crystal & symmetry & system & method & remark & result \\
\hline
SrCuCrAs2 & No. 119 & - & PBEsol+DMFT & - & largest lasting moment of a d shell in the paramagnet 3.124 μB; largest instantaneous moment of a d shell 3.487 μB \\
MnFe2Co3 & No. 65 & (010) slab, 6.0 Å thin film & PBEsol+DMFT & - & largest lasting moment of a d shell in the paramagnet 3.406 μB; largest instantaneous moment of a d shell 3.599 μB \\
chalcopyrite CdSnAs2 & I-42d & Mo substituting for Sn, 1 in 8 & PBEsol+DMFT & - & largest lasting moment of a d shell in the paramagnet 1.666 μB; largest instantaneous moment of a d shell 2.286 μB \\
SrRuFeGe2 & I-4m2 & (100) surface, 8.2 Å film & PBEsol+DMFT & - & largest lasting moment of a d shell in the paramagnet 2.079 μB; largest instantaneous moment of a d shell 2.401 μB \\
BaSr2Fe2O6 & No. 139 & (101) slab, 11.3 Å thin film & PBEsol+DMFT & not the ground state & largest lasting moment of a d shell in the paramagnet 4.691 μB; largest instantaneous moment of a d shell 4.720 μB \\
Rh3Sn & P63/mmc & (10-10) surface, 4.8 Å film & PBEsol+DMFT & - & largest lasting moment of a d shell in the paramagnet 0.208 μB; largest instantaneous moment of a d shell 1.276 μB; mass enhancement of the quasiparticles 1.281 \\
CuFeSb & No. 160 & (11-20) slab, 8.1 Å thin film & PBEsol+DMFT & - & largest lasting moment of a d shell in the paramagnet 2.787 μB; largest instantaneous moment of a d shell 2.894 μB \\
LaCo2 & No. 227 & Rh dopant on a Co site, 25% Rh-doped & PBEsol+DMFT & - & largest lasting moment of a d shell in the paramagnet 0.450 μB; largest instantaneous moment of a d shell 1.526 μB \\
CaMg2MnSe4 & No. 69 & - & PBEsol+DMFT & - & largest lasting moment of a d shell in the paramagnet 4.808 μB; largest instantaneous moment of a d shell 4.827 μB \\
CoCl3 & R-3 & sheet, 1 layer & PBEsol+DMFT & - & largest lasting moment of a d shell in the paramagnet 0.814 μB; largest instantaneous moment of a d shell 1.364 μB \\
TiNbVSn & No. 216 & - & PBEsol+DMFT & - & largest lasting moment of a d shell in the paramagnet 0.382 μB; largest instantaneous moment of a d shell 2.025 μB \\
Ti3CrPt12 & No. 123 & neutral vacancy on the Ti sublattice (site 1 of 2), simulation box of 32 atoms & PBEsol+DMFT & - & largest lasting moment of a d shell in the paramagnet 4.072 μB; largest instantaneous moment of a d shell 4.200 μB \\
HfV3N4 & Pm-3m & - & PBEsol+DMFT & - & largest lasting moment of a d shell in the paramagnet 0.893 μB; largest instantaneous moment of a d shell 1.925 μB; mass enhancement of the quasiparticles 2.193 \\
Han purple (BaCuSi2O6) & No. 139 & neutral Cu on the Si site, simulation box of 40 atoms & PBEsol+DMFT & - & largest lasting moment of a d shell in the paramagnet 0.929 μB; largest instantaneous moment of a d shell 1.014 μB \\
cubic pyrochlore calcium pyrotantalate & - & Ni dopant on a Ca site, sublattice concentration 1/8 & PBEsol+DMFT & - & largest lasting moment of a d shell in the paramagnet 1.900 μB; largest instantaneous moment of a d shell 1.928 μB \\
Ru2IrRhCo & No. 15 & - & PBEsol+DMFT & - & largest lasting moment of a d shell in the paramagnet 0.484 μB; largest instantaneous moment of a d shell 1.581 μB; mass enhancement of the quasiparticles 1.392 \\
chalcopyrite zinc tin arsenide & No. 122 & Mn dopant on a Sn site, sublattice concentration 1/10 & PBEsol+DMFT & - & largest lasting moment of a d shell in the paramagnet 3.877 μB; largest instantaneous moment of a d shell 4.047 μB \\
RuCoCu4Au3 & No. 44 & - & PBEsol+DMFT & - & largest lasting moment of a d shell in the paramagnet 1.519 μB; largest instantaneous moment of a d shell 1.820 μB; mass enhancement of the quasiparticles 3.378 \\
CaPt7Bi2P2 & I4/mmm & Ni substituting for Pt (12-fold site), 1 in 14 & PBEsol+DMFT & - & largest lasting moment of a d shell in the paramagnet 0.210 μB; largest instantaneous moment of a d shell 0.941 μB \\
MnFe3Co & Cm & - & PBEsol+DMFT & - & largest lasting moment of a d shell in the paramagnet 1.981 μB; largest instantaneous moment of a d shell 2.704 μB \\
CuMnSeTe & No. 8 & - & PBEsol+DMFT & - & largest lasting moment of a d shell in the paramagnet 4.197 μB; largest instantaneous moment of a d shell 4.269 μB \\
VSn4Se10 & No. 12 & two-dimensional crystal, thickness of 2 layers & PBEsol+DMFT & doubtful: the cells may differ in a second way, such as a distortion that only some of them made, so their differences needn't come from the stated change & largest lasting moment of a d shell in the paramagnet 0.925 μB; mass enhancement of the quasiparticles 1.621 \\
Ni5SnSe2 & No. 139 & two-dimensional crystal, 1 monolayer & PBEsol+DMFT & - & largest lasting moment of a d shell in the paramagnet 0.108 μB; largest instantaneous moment of a d shell 1.021 μB; mass enhancement of the quasiparticles 1.431 \\
CaNi4O8 & No. 166 & B dopant on an O site (site 1 of 2), sublattice concentration 1/16 & PBEsol+DMFT & - & largest lasting moment of a d shell in the paramagnet 1.864 μB; largest instantaneous moment of a d shell 1.908 μB \\